Relaxed structures from a DFT study of interstitial H at the Te core of the 30° Shockley partial in ZnTe (F-43m)

They can include metastable forms and reference structures, such as a clean host or a free molecule. Learned potentials proposed many of the starting structures, and made any amorphous part.

The defect in the dipole's cell (HTe288Zn288, net moment 1 μB), relaxed in r2SCAN:
577
Lattice="23.1802 -21.2111 1.0321 21.8721 21.2111 -1.1864 0 0 17.2967" pbc="T T T"
Zn 14.384 10.988 -0.457
Zn 29.391 11.07 -0.522
Te 29.392 13.697 -0.48
Te 16.928 6.583 -0.397
Te 24.454 6.62 -0.355
Zn 19.425 7.471 -0.356
Zn 26.934 7.524 -0.418
Te 19.411 10.124 -0.383
Te 26.909 10.161 -0.43
Zn 21.909 11.016 -0.377
Te 14.416 13.653 -0.443
Zn 16.927 14.529 -0.36
Zn 24.42 14.565 -0.379
Zn 24.523 3.977 -0.274
Te 21.923 13.665 -0.348
Te 24.464 17.21 -0.302
Zn 19.505 18.087 -0.253
Te 27.201 -0.45 -0.061
Zn 22.249 0.441 -0.071
Zn 29.65 0.45 -0.095
Te 19.785 -0.455 -0.039
Zn 14.756 0.348 0.018
Zn 19.919 -3.098 0.121
Zn 27.429 -3.093 0.141
Te 17.446 -3.99 0.201
Te 32.599 -3.898 0.255
Te 15.025 -7.543 0.398
Zn 32.57 -6.581 0.358
Zn 12.482 -3.103 0.405
Zn 10.014 -6.627 0.606
Te 10 -4.013 0.668
Zn 35.152 -3.122 0.652
Zn 33.157 0.737 0.713
Te 40.171 -4.026 0.758
Zn 5.091 -3.088 0.823
Te 42.836 -0.466 0.918
Te 5.195 -0.438 0.938
Te 35.453 -0.479 1.004
Zn 40.371 0.441 0.976
Zn 2.742 0.462 1.03
Te 40.549 3.088 1.19
Zn 5.504 3.988 1.26
Zn 35.659 4.07 1.319
Te 35.674 6.691 1.409
Zn 8.098 7.48 1.447
Te 10.685 2.978 1.512
Te 33.181 3.236 1.549
Zn 30.651 7.597 1.618
Te 30.647 10.218 1.632
Zn 13.17 3.907 1.695
Te 13.15 6.575 1.657
Te 28.193 6.648 1.739
Zn 15.654 7.458 1.75
Te 15.65 10.118 1.717
Zn 25.658 11.042 1.74
Zn 28.155 14.588 1.697
Zn 28.247 4.008 1.785
Te 20.701 6.608 1.816
Zn 23.191 7.498 1.805
Te 23.167 10.144 1.783
Zn 18.154 11 1.776
Te 18.178 13.655 1.802
Te 25.663 13.684 1.773
Zn 20.682 14.547 1.82
Zn 11.148 0.314 1.942
Te 18.287 3.073 1.871
Te 25.788 3.092 1.896
Zn 20.772 3.96 1.896
Te 20.738 17.197 1.9
Zn 23.242 18.108 1.875
Te 31.083 -0.378 2.02
Te 23.5 -0.45 2.112
Zn 18.514 0.434 2.103
Zn 25.961 0.453 2.083
Te 16.064 -0.47 2.183
Te 26.15 -18.099 2.278
Zn 21.174 -17.215 2.316
Te 21.182 -3.979 2.292
Te 28.749 -3.946 2.319
Zn 23.665 -3.094 2.267
Zn 31.245 -3.024 2.332
Te 21.248 -14.569 2.394
Te 28.748 -14.566 2.387
Zn 23.749 -13.676 2.368
Te 23.775 -11.025 2.395
Zn 18.783 -10.147 2.444
Zn 26.278 -10.141 2.405
Te 18.758 -7.508 2.43
Te 26.277 -7.487 2.374
Zn 21.245 -6.623 2.372
Zn 28.782 -6.608 2.415
Zn 16.179 -3.107 2.36
Zn 16.299 -13.668 2.488
Te 31.299 -11.059 2.485
Te 16.294 -11.038 2.534
Te 33.824 -7.502 2.546
Te 13.727 -4.033 2.532
Zn 33.806 -10.18 2.595
Zn 13.76 -6.654 2.559
Zn 11.278 -10.14 2.693
Te 11.266 -7.516 2.742
Zn 36.347 -6.672 2.748
Te 36.402 -4.009 2.829
Zn 8.804 -3.088 2.874
Zn 38.932 -3.131 2.924
Te 6.308 -3.989 2.964
Te 8.864 -0.457 3.103
Te 39.111 -0.47 3.128
Zn 6.438 0.5 3.091
Zn 44.082 0.451 3.091
Te 1.495 -0.447 3.184
Zn 36.671 0.501 3.177
Te 6.765 3.126 3.426
Zn 39.341 4.001 3.366
Te 36.84 3.126 3.471
Zn 9.347 3.945 3.57
Te 9.345 6.61 3.632
Zn 34.425 7.566 3.588
Zn 31.913 4.089 3.719
Te 31.928 6.71 3.745
Te 11.88 10.132 3.749
Zn 11.867 7.456 3.793
Zn 29.391 11.078 3.807
Te 29.393 13.706 3.847
Te 14.508 3.057 3.916
Te 16.934 6.6 3.93
Zn 26.934 7.523 3.904
Te 19.415 10.132 3.943
Te 26.911 10.163 3.894
Zn 14.39 10.997 3.871
Zn 21.913 11.022 3.948
Te 14.419 13.66 3.887
Zn 24.425 14.571 3.945
Te 29.497 3.124 3.963
Zn 17 3.948 4.012
Zn 24.525 3.98 4.045
Te 24.454 6.623 3.97
Zn 19.433 7.481 3.971
Te 21.927 13.67 3.977
Zn 16.931 14.535 3.965
Te 24.47 17.217 4.023
Zn 29.727 0.497 4.136
Te 22.051 3.082 4.074
Zn 19.507 18.089 4.072
Te 27.271 -0.442 4.241
Te 12.373 -0.494 4.276
Te 19.774 -0.455 4.282
Zn 14.803 0.437 4.328
Zn 22.238 0.442 4.255
Zn 24.91 -17.208 4.443
Te 24.95 -3.968 4.441
Zn 19.914 -3.097 4.443
Te 22.399 -18.11 4.467
Te 24.991 -14.557 4.525
Zn 27.503 -13.676 4.546
Te 22.509 -7.499 4.535
Zn 25.005 -6.619 4.527
Te 17.441 -3.99 4.522
Zn 27.446 -3.09 4.454
Te 17.52 -14.571 4.636
Zn 20.016 -13.678 4.566
Te 20.029 -11.034 4.599
Te 27.536 -11.018 4.571
Zn 22.525 -10.147 4.559
Zn 30.049 -10.149 4.631
Te 30.06 -7.479 4.594
Zn 17.497 -6.629 4.594
Te 32.581 -3.894 4.568
Zn 15.038 -10.16 4.703
Te 15.018 -7.531 4.707
Zn 32.568 -6.581 4.679
Zn 12.466 -3.099 4.681
Te 12.537 -11.02 4.831
Zn 10.021 -6.638 4.929
Te 10.007 -4.013 5.011
Zn 35.119 -3.14 4.982
Te 40.171 -4.02 5.083
Zn 5.096 -3.079 5.143
Te 42.831 -0.464 5.243
Te 35.38 -0.459 5.312
Te 5.202 -0.425 5.259
Zn 40.367 0.444 5.303
Zn 10.13 0.394 5.364
Zn 2.74 0.467 5.356
Te 40.546 3.089 5.515
Zn 5.494 4.001 5.581
Zn 35.688 4.087 5.663
Te 35.674 6.702 5.736
Zn 33.176 0.727 5.835
Te 10.57 3.031 5.758
Zn 8.087 7.507 5.778
Te 33.178 3.285 5.903
Zn 30.665 7.569 5.921
Te 30.653 10.196 5.945
Zn 13.133 3.85 6.011
Te 13.124 6.54 5.981
Te 15.642 10.107 6.044
Zn 28.153 14.588 6.023
Zn 28.241 4.01 6.121
Te 20.702 6.608 6.141
Te 28.197 6.646 6.061
Zn 15.632 7.44 6.075
Zn 23.191 7.498 6.13
Te 23.167 10.143 6.108
Zn 18.147 10.995 6.101
Zn 25.658 11.041 6.063
Te 18.175 13.652 6.128
Te 25.663 13.683 6.096
Zn 20.679 14.546 6.145
Te 18.291 3.07 6.199
Te 25.788 3.088 6.216
Zn 20.775 3.96 6.221
Te 20.736 17.198 6.225
Zn 23.242 18.108 6.2
Te 23.518 -0.449 6.423
Te 30.966 -0.438 6.386
Zn 18.499 0.427 6.421
Zn 25.99 0.448 6.382
Te 16.043 -0.463 6.506
Te 26.146 -18.095 6.6
Zn 21.174 -17.214 6.64
Te 21.184 -3.977 6.612
Te 28.742 -3.958 6.648
Zn 23.669 -3.094 6.588
Te 21.248 -14.568 6.718
Te 28.744 -14.556 6.713
Zn 23.75 -13.677 6.692
Te 23.776 -11.026 6.72
Zn 26.279 -10.146 6.73
Te 26.274 -7.491 6.699
Zn 21.246 -6.622 6.694
Zn 28.779 -6.621 6.742
Zn 16.162 -3.106 6.67
Zn 31.256 -3.106 6.689
Zn 16.304 -13.661 6.811
Te 31.294 -11.038 6.812
Zn 18.784 -10.146 6.766
Te 18.757 -7.506 6.751
Te 13.706 -4.017 6.841
Te 16.292 -11.031 6.852
Zn 33.806 -10.171 6.922
Te 33.822 -7.494 6.871
Zn 13.76 -6.639 6.867
Zn 11.281 -10.151 7.011
Te 11.271 -7.526 7.063
Zn 36.345 -6.665 7.074
Te 36.393 -3.997 7.153
Zn 8.804 -3.096 7.213
Zn 38.928 -3.131 7.248
Te 6.307 -3.986 7.289
Te 39.094 -0.469 7.45
Zn 6.416 0.474 7.444
Zn 44.076 0.45 7.419
Te 8.844 -0.459 7.464
Te 1.494 -0.446 7.51
Zn 36.657 0.494 7.502
Zn 39.344 4.001 7.694
Te 6.729 3.113 7.752
Te 36.84 3.12 7.808
Zn 9.286 3.947 7.877
Zn 34.428 7.566 7.922
Te 9.333 6.611 7.953
Zn 31.894 4.115 8.093
Te 31.924 6.724 8.078
Zn 11.86 7.449 8.115
Te 11.876 10.127 8.072
Zn 29.394 11.056 8.123
Te 14.485 3.026 8.232
Zn 26.934 7.519 8.229
Te 26.908 10.157 8.217
Zn 14.385 10.998 8.195
Te 14.412 13.664 8.213
Te 29.388 13.686 8.166
Te 29.49 3.12 8.297
Zn 16.978 3.933 8.328
Te 16.924 6.586 8.252
Te 24.454 6.617 8.293
Zn 19.424 7.472 8.293
Te 19.411 10.124 8.266
Zn 21.909 11.016 8.272
Te 21.925 13.665 8.3
Zn 16.926 14.535 8.289
Zn 24.422 14.566 8.27
Te 24.468 17.211 8.347
Te 22.05 3.078 8.397
Zn 24.524 3.974 8.37
Zn 19.499 18.09 8.395
Zn 29.681 0.497 8.531
Te 12.395 -0.602 8.639
Te 19.773 -0.457 8.597
Te 27.243 -0.452 8.574
Zn 22.242 0.436 8.566
Zn 14.754 0.403 8.668
Te 22.396 -18.111 8.794
Zn 24.908 -17.208 8.77
Te 17.433 -3.991 8.835
Te 24.946 -3.974 8.765
Zn 19.91 -3.1 8.763
Zn 27.443 -3.101 8.788
Te 24.989 -14.558 8.851
Zn 20.015 -13.68 8.891
Zn 27.5 -13.677 8.876
Te 20.027 -11.036 8.921
Te 27.534 -11.019 8.899
Zn 22.524 -10.15 8.884
Te 22.507 -7.502 8.858
Te 30.057 -7.479 8.925
Zn 17.495 -6.631 8.915
Zn 25.003 -6.625 8.853
Te 32.585 -3.906 8.916
Te 17.518 -14.571 8.96
Zn 15.037 -10.157 9.024
Zn 30.045 -10.147 8.965
Te 15.012 -7.527 9.021
Zn 32.569 -6.594 9.013
Zn 12.482 -3.136 9.059
Te 12.538 -11.021 9.155
Zn 10.014 -6.665 9.248
Te 10.012 -4.043 9.333
Zn 35.124 -3.132 9.319
Te 40.162 -4.019 9.408
Zn 5.093 -3.087 9.473
Te 42.81 -0.462 9.565
Te 5.192 -0.434 9.606
Zn 10.237 0.436 9.625
Zn 40.339 0.444 9.638
Te 35.37 -0.453 9.652
Zn 2.734 0.466 9.687
Te 40.54 3.09 9.845
Zn 5.487 3.995 9.92
Zn 35.685 4.082 10.006
Te 10.568 3.055 10.054
Te 35.67 6.698 10.067
Zn 8.085 7.499 10.111
Zn 33.168 0.725 10.218
Te 33.174 3.284 10.248
Zn 13.13 3.856 10.318
Te 13.124 6.54 10.304
Zn 30.661 7.568 10.264
Te 30.649 10.192 10.272
Zn 28.153 14.579 10.344
Te 28.193 6.645 10.387
Zn 15.632 7.436 10.398
Te 15.64 10.102 10.365
Te 23.163 10.138 10.431
Zn 18.145 10.99 10.424
Zn 25.655 11.036 10.388
Te 18.174 13.647 10.447
Te 25.661 13.678 10.42
Te 18.282 3.062 10.517
Te 25.782 3.085 10.542
Zn 20.769 3.954 10.544
Zn 28.234 4.011 10.46
Te 20.697 6.601 10.463
Zn 23.188 7.493 10.453
Zn 20.677 14.542 10.467
Te 20.733 17.193 10.543
Zn 23.236 18.103 10.522
Te 23.504 -0.455 10.744
Te 30.954 -0.445 10.727
Zn 25.968 0.446 10.717
Te 16.063 -0.489 10.821
Zn 18.518 0.423 10.75
Te 26.141 -18.097 10.928
Te 21.18 -3.982 10.931
Zn 23.664 -3.099 10.91
Zn 21.171 -17.215 10.968
Te 21.245 -14.569 11.044
Te 28.742 -14.563 11.042
Zn 23.749 -13.679 11.02
Te 23.773 -11.029 11.046
Te 26.271 -7.495 11.027
Zn 21.243 -6.627 11.016
Te 28.736 -3.964 10.98
Zn 16.187 -3.13 11.008
Zn 31.25 -3.114 11.036
Zn 16.301 -13.664 11.137
Te 31.294 -11.046 11.141
Zn 18.781 -10.15 11.09
Zn 26.277 -10.15 11.059
Te 18.755 -7.511 11.071
Zn 28.777 -6.627 11.077
Te 16.289 -11.034 11.173
Te 33.822 -7.501 11.202
Zn 13.764 -6.689 11.207
Te 13.734 -4.065 11.188
Zn 11.28 -10.166 11.339
Zn 33.806 -10.179 11.25
Te 11.267 -7.542 11.386
Zn 36.34 -6.655 11.404
Te 36.383 -3.986 11.494
Zn 8.812 -3.123 11.525
Te 6.309 -3.995 11.613
Zn 38.919 -3.125 11.575
H 12.212 -0.626 11.581
Te 8.894 -0.471 11.703
Zn 44.074 0.452 11.73
Te 1.483 -0.451 11.828
Te 39.064 -0.464 11.785
Zn 6.444 0.462 11.778
Zn 36.61 0.493 11.901
Zn 39.33 4.001 12.024
Te 6.741 3.1 12.08
Te 36.828 3.124 12.153
Zn 9.3 3.929 12.217
Te 9.337 6.594 12.283
Zn 34.421 7.56 12.258
Te 31.92 6.711 12.411
Zn 11.861 7.438 12.446
Te 11.877 10.116 12.398
Zn 29.386 11.062 12.445
Zn 31.899 4.092 12.457
Te 26.905 10.154 12.541
Zn 14.385 10.989 12.517
Te 14.417 13.653 12.53
Te 29.382 13.687 12.491
Te 14.477 3.013 12.555
Te 29.482 3.121 12.626
Te 16.919 6.577 12.576
Te 24.451 6.616 12.616
Zn 19.421 7.466 12.617
Zn 26.93 7.516 12.557
Te 19.407 10.119 12.59
Zn 21.905 11.012 12.596
Te 21.92 13.661 12.623
Zn 16.929 14.53 12.61
Zn 24.417 14.561 12.593
Te 22.049 3.077 12.72
Zn 16.98 3.924 12.652
Zn 24.524 3.974 12.699
Te 24.459 17.205 12.668
Zn 19.505 18.086 12.716
Te 19.786 -0.462 12.922
Te 27.227 -0.451 12.898
Zn 22.248 0.437 12.893
Zn 29.671 0.502 12.862
Zn 14.893 0.42 12.991
Te 22.399 -18.111 13.117
Zn 24.91 -17.209 13.102
Te 24.937 -3.975 13.089
Zn 19.922 -3.104 13.089
Zn 27.432 -3.099 13.116
Te 24.99 -14.56 13.178
Zn 20.01 -13.681 13.216
Zn 27.505 -13.683 13.209
Te 20.023 -11.036 13.246
Te 27.535 -11.026 13.227
Zn 22.519 -10.151 13.208
Te 22.501 -7.504 13.182
Zn 17.5 -6.644 13.242
Zn 24.997 -6.626 13.178
Te 17.45 -4.004 13.166
Te 32.589 -3.902 13.249
Te 17.513 -14.57 13.287
Zn 30.051 -10.162 13.301
Te 30.059 -7.49 13.254
Zn 32.567 -6.586 13.34
Te 12.457 -0.651 13.25
Zn 15.039 -10.178 13.353
Te 15.022 -7.552 13.356
Zn 12.506 -3.309 13.403
Te 12.535 -11.026 13.486
Zn 10.012 -6.681 13.571
Te 10.002 -4.061 13.656
Te 40.171 -4.027 13.722
Zn 35.127 -3.057 13.66
Zn 5.085 -3.098 13.797
Te 42.834 -0.467 13.881
Te 5.18 -0.45 13.909
Zn 40.373 0.443 13.935
Te 35.253 -0.403 14.021
Zn 10.025 0.379 13.977
Zn 2.731 0.463 13.998
Te 40.548 3.088 14.162
Zn 5.51 3.978 14.262
Te 10.58 2.99 14.373
Zn 35.644 4.074 14.356
Te 35.668 6.694 14.399
Zn 8.105 7.456 14.463
Te 33.158 3.26 14.599
Te 13.122 6.518 14.629
Zn 30.649 7.589 14.576
Te 30.644 10.21 14.593
Zn 13.147 3.826 14.68
Te 28.191 6.643 14.713
Zn 15.628 7.428 14.725
Te 15.639 10.096 14.689
Zn 18.143 10.988 14.749
Zn 25.653 11.033 14.712
Te 25.654 13.673 14.744
Zn 28.144 14.574 14.673
Te 18.287 3.067 14.842
Zn 28.244 4.004 14.806
Te 20.699 6.604 14.787
Zn 23.189 7.493 14.778
Te 23.162 10.137 14.755
Te 18.173 13.646 14.773
Zn 20.676 14.542 14.792
Zn 23.238 18.104 14.847
Te 25.784 3.089 14.87
Zn 20.773 3.957 14.867
Te 20.733 17.193 14.869
Te 30.891 -0.452 15.042
Zn 25.965 0.449 15.045
Te 23.5 -0.452 15.074
Zn 18.545 0.431 15.073
Zn 23.663 -3.097 15.238
Te 16.098 -0.479 15.167
Te 26.152 -18.102 15.254
Zn 21.172 -17.215 15.289
Zn 23.746 -13.679 15.343
Te 26.265 -7.498 15.349
Zn 21.243 -6.626 15.343
Te 21.18 -3.982 15.262
Te 28.722 -3.972 15.303
Zn 16.191 -3.125 15.322
Zn 31.227 -3.091 15.348
Zn 33.193 0.736 15.334
Te 21.245 -14.569 15.367
Te 28.75 -14.576 15.371
Te 23.77 -11.029 15.369
Zn 18.78 -10.151 15.417
Zn 26.273 -10.151 15.381
Te 18.755 -7.511 15.403
Zn 28.769 -6.628 15.395
Zn 16.295 -13.668 15.467
Te 31.301 -11.076 15.474
Te 16.29 -11.038 15.506
Te 33.825 -7.506 15.522
Zn 13.773 -6.705 15.537
Te 13.756 -4.09 15.549
Zn 33.803 -10.184 15.573
Zn 11.276 -10.152 15.666
Te 11.266 -7.529 15.719
Zn 36.346 -6.667 15.716
Te 36.409 -4.006 15.791
Zn 8.77 -3.062 15.821
Te 6.293 -4.009 15.935
Zn 38.94 -3.135 15.893
Te 8.893 -0.493 16.116
Te 39.147 -0.482 16.085
Zn 6.485 0.4 16.063
Zn 36.696 0.419 16.134
Zn 44.079 0.449 16.059
Te 1.493 -0.451 16.154
Zn 39.33 3.992 16.341
Te 6.756 3.061 16.413
Te 36.85 3.079 16.454
Zn 9.342 3.793 16.579
Te 9.358 6.509 16.627
Zn 34.418 7.579 16.576
Te 31.906 6.778 16.733
Te 11.875 10.111 16.719
Zn 31.919 4.181 16.752
Zn 11.857 7.431 16.766
Te 14.492 3.006 16.895
Te 29.515 3.108 16.947
Te 22.049 3.081 17.046
Zn 16.974 3.926 16.976
Te 12.368 -0.58 17.146
Te 22.399 -18.112 17.439
Zn 24.911 -17.211 17.42
Te 24.936 -3.976 17.416
Te 24.989 -14.56 17.499
Zn 20.011 -13.683 17.54
Zn 27.502 -13.679 17.525
Te 27.535 -11.021 17.546
Zn 22.519 -10.151 17.533
Te 22.502 -7.504 17.508
Zn 24.997 -6.625 17.502
Te 17.518 -14.578 17.61
Te 20.024 -11.038 17.572
Zn 30.049 -10.151 17.611
Te 30.061 -7.483 17.57
Zn 17.5 -6.629 17.569
Zn 15.043 -10.167 17.684
Te 12.539 -11.008 17.81
